Computed values

At the M06-HF level, Sn5PbO8 (P-1) shows a calculated energy band gap of 7.46 eV. At the PBEsol+SOC level, a (311)-oriented surface of Pu3Ga (Pm-3m) (film thickness 5.4 Å) (remark: not the ground state) shows a DOS near E_F (about ±0.2 eV) of 3.795 states/eV per atom, a maximum spin magnetic moment on a single atom of 5.100 μB and a largest single-atom μ_orb (magnitude) of 2.476 μB. At the r2SCAN meta-GGA level, a (010)-oriented surface of Pb2CdSeTe2 (Imm2) (film thickness 12.4 Å) shows a calculated energy band gap of 0.53 eV. At the r²SCAN+D3(BJ) level, Nb2AgF12 (P-1) shows a density ρ of 4.117 g/cm3, a ⟨d_NN⟩ of 1.919 Å, an a of 4.983 Å, a b lattice parameter of 5.441 Å, a lattice constant c of 8.853 Å and a Nb–neighbour distance averaged over the 6 closest atoms of 1.917 Å. At the DFT (PBEsol) level, SnSi6CGe6 (Cm) shows a DOS near E_F (about ±0.4 eV) of 0.096 states/eV per atom. According to HSE06 hybrid DFT, a neutral Si-on-Zn antisite (4-fold site) in Ca2Zn6Si3 (P31m) (33-atom cell, from the pure elements) (remark: doubtful: it includes the strain energy of another functional's geometry) has an energy of formation of 0.29 eV. According to PET-OMAD-S (machine-learned potential), Se incorporated on the Sb sublattice (site 2 of 2) in ordered GaAs0.75Sb0.25 (Cm) (site fraction 1/6) has a substitution energy of -0.79 eV. According to r2SCAN meta-GGA, a neutral Sr vacancy in SrRuZnP (P4/nmm) (supercell of 32 atoms) has a DOS near E_F (about ±0.4 eV) of 0.435 states/eV per atom. According to r²SCAN+rVV10, Sc3NiC4 (Immm) has a volume of 11.0 Å3/atom. At the HSE06 hybrid DFT level, a neutral Sn vacancy (site 3 of 3) in ordered Sn0.5Ge0.5 (P21) (Sn-rich environment, 24 atoms per supercell) (remark: doubtful: it includes the strain energy of another functional's geometry) shows an energy of formation of 2.28 eV. At the DFT (PBEsol) level, a (11-20)-oriented surface of MoAs (molybdenum monoarsenide) (P-6m2) (film thickness 5.0 Å) shows a DOS near E_F (about ±0.2 eV) of 0.458 states/eV per atom. At the r2SCAN meta-GGA level, neutral H in an interstitial position in Tl2HgSiTe4 (I-42m) (32-atom host supercell, chemical potentials taken from the elemental phases) shows an energy of formation of 0.88 eV. According to r2SCAN meta-GGA, BaCdBiF (P4/nmm) has a hole eff. mass (directional harmonic avg.) of 0.281 m_e. At the DFT-LDA level, the (110) surface of Mg4GaSn5 (P4/mmm) (9.4 Å film) (remark: doubtful: it includes the strain energy of another functional's geometry) shows an E_surf of 0.52 J m-2. At the r2SCAN meta-GGA level, Ba6GaSb2 (P-62m) shows an a of 9.129 Å, a lattice constant c of 5.267 Å, a density ρ of 4.967 g/cm3, a ⟨d_NN⟩ of 3.587 Å and a Sb–neighbour distance averaged over the 9 closest atoms of 3.689 Å. According to DFT (PBEsol), a neutral H interstitial in SnGe6 (R-3m) (42-atom cell, Ge-rich) has an energy of formation of 1.15 eV.